[rev-vdW-DF2] atom of iodine bound to the silicon-terminated (110) face of Mo3Si already covered with 3.7 N(CH3)2 units per square nanometer, A = 1.35 nm² (remark: this method missed its lab check on clean surfaces; the search may have missed a lower arrangement of the layer): adsorption energy (negative if bound) = -2.51 eV, change in adsorption energy from the clean surface (positive if weaker) = 0.05 eV
[r2SCAN+rVV10//rev-vdW-DF2] Ru(Me-amd)2(CO)2 adsorbed on Ru(0001) precovered with 5.0 O per nm², 1.59 nm² cell, Me-amd: N,N'-dimethylacetamidinate (remark: the same calculation in rev-vdW-DF2 missed its lab check on clean surfaces): adsorption energy (negative if bound) = -4.55 eV, change in adsorption energy from the clean surface (positive if weaker) = 0.98 eV
[r2SCAN+rVV10//rev-vdW-DF2] Cu(Me-amd) adsorbed on Al-terminated θ-CuAl2(001) precovered with 15.7 Al per nm², 1.46 nm² cell, Me-amd: N,N'-dimethylacetamidinate (remark: the same calculation in rev-vdW-DF2 missed its lab check on clean surfaces; the surface itself rearranges; an adsorbed state may be short-lived): adsorption energy (negative if bound) = -5.43 eV
[RPBE-D3//r2SCAN+rVV10] phenol adsorbed on bare monoclinic ZrO2(-111), coverage 0.75 per nm², intact (remark: at best metastable, as a reacted form is lower in r2SCAN+rVV10): adsorption energy (negative if bound) = -1.33 eV
[ωB97M-V//r2SCAN+rVV10] HNMe2 adsorbed on bare Ge(111), with adatoms and rest atoms (2×2), 0.60 intact molecules per nm² (remark: the same calculation in r2SCAN+rVV10 missed its lab check): adsorption energy (negative if bound) = -0.89 eV
[RPBE-D3//r2SCAN+rVV10] SiH2Cl2 on fluorinated cubic bixbyite In2O3(111) at 10.1 F nm⁻², 0.56 intact molecules per nm² (remark: not checked against measurements; one of several forms of this termination; at best metastable, as a reacted form is lower in r2SCAN+rVV10): adsorption energy (negative if bound) = -0.28 eV
[RPBE//rev-vdW-DF2] Ni(EtCp)2 adsorbed on Al/Ni-terminated NiAl(110) precovered with 7.3 CH3 per nm², A = 1.64 nm² (remark: the same calculation in rev-vdW-DF2 missed its lab check on clean surfaces): adsorption energy (negative if bound) = 0.57 eV, change in adsorption energy from the clean surface (positive if weaker) = 0.39 eV
[r2SCAN+rVV10//rev-vdW-DF2] HI(ads) on Rh(111) with an initial acetylacetonate coverage of 1.9 per nm², 1.57 nm² cell, acac: acetylacetonate (remark: the same calculation in rev-vdW-DF2 missed its lab check on clean surfaces; the slab's lower magnetic state isn't used): adsorption energy (negative if bound) = -0.79 eV
[ωB97M-V//r2SCAN+rVV10] CF2 on α-cristobalite SiO2(101) with 4.9 OCH3/nm², 0.61 intact molecules per nm² (remark: not checked against measurements; distant slab atoms move, so it may depend on the cell's size; at best metastable, as a reacted form is lower in r2SCAN+rVV10): adsorption energy (negative if bound) = -0.22 eV
[rev-vdW-DF2] RuCl2(CO)3 on Ru/Si-terminated CsCl-type RuSi(110) precovered with 14.4 Si atoms per square nanometre, A = 0.97 nm² (remark: this method missed its lab check on clean surfaces; the surface itself rearranges): adsorption energy (negative if bound) = -2.27 eV, change in adsorption energy from the clean surface (positive if weaker) = 0.88 eV
[r2SCAN+rVV10//rev-vdW-DF2] NH3(ads) on Mo(110) with an initial acetylacetonate coverage of 2.3 per nm², 1.75 nm² cell, acac: acetylacetonate (remark: the same calculation in rev-vdW-DF2 missed its lab check on clean surfaces; the layer has a lower arrangement that the search missed): adsorption energy (negative if bound) = -1.05 eV
[r2SCAN+rVV10] HCOOH adsorbate on the clean (100) surface of copper, 0.99 intact molecules per nm² (remark: this method missed its lab check): adsorption energy (negative if bound) = -0.70 eV
[r2SCAN+rVV10//rev-vdW-DF2] CH3OH/Ir(100) (remark: the same calculation in rev-vdW-DF2 missed its lab check): adsorption energy (negative if bound) = -0.93 eV, formation energy (against CH4(g), H2O(g) and H2(g)) = 0.35 eV
[RPBE-D3//r2SCAN+rVV10] clean GaN(10-10) with adsorbed SiH2I2, 1.01 intact molecules per nm² (remark: not checked against measurements; at best metastable, as a reacted form is lower in r2SCAN+rVV10): adsorption energy (negative if bound) = -0.94 eV
[ωB97M-V//r2SCAN+rVV10] Ta(NtBu)(NEt2)3 adsorbed on bare GaAs(110), 0.55 intact molecules per nm² (remark: the same calculation in r2SCAN+rVV10 missed its lab check): adsorption energy (negative if bound) = -1.71 eV
[optB88-vdW//rev-vdW-DF2] atomic Cl adsorbed on Co/Si-terminated CoSi(100) precovered with 1.3 iPr-amd per nm², 1.56 nm² cell, iPr-amd: N,N'-diisopropylacetamidinate (remark: the same calculation in rev-vdW-DF2 missed its lab check on clean surfaces): adsorption energy (negative if bound) = -3.53 eV
[HSE06-D3//r2SCAN+rVV10] N2H4 adsorbed on Si(111), with one Cl on each top Si atom, coverage 0.87 per nm², intact (remark: not checked against measurements): adsorption energy (negative if bound) = -0.20 eV
[r2SCAN+rVV10//rev-vdW-DF2] SiH3Cl adsorbate on the Si termination of TaSi2(10-12) with an existing N(CH3)2 adlayer (3.9 N(CH3)2 nm⁻²), A = 1.53 nm² (remark: the same calculation in rev-vdW-DF2 missed its lab check on clean surfaces; a pose with a barely broken bond is lower; an adsorbed state may be short-lived): adsorption energy (negative if bound) = -0.34 eV
[ωB97M-V//r2SCAN+rVV10] HCOOH adsorbed on fluorinated rutile SnO2(110), with 4.7 terminal F and 4.7 bridging F per nm², coverage 0.78 per nm², intact (remark: not checked against measurements; depends on the slab's thickness): adsorption energy (negative if bound) = -0.68 eV
[RPBE//rev-vdW-DF2] Al(EtCp)(CH3)2 adsorbed on Al/Ru-terminated RuAl(110) (remark: the same calculation in rev-vdW-DF2 missed its lab check; an adsorbate's ring lies on the surface, and has nearly left its metal): adsorption energy (negative if bound) = -0.68 eV, formation energy (against Al(s), CH4(g) and H2(g)) = 8.66 eV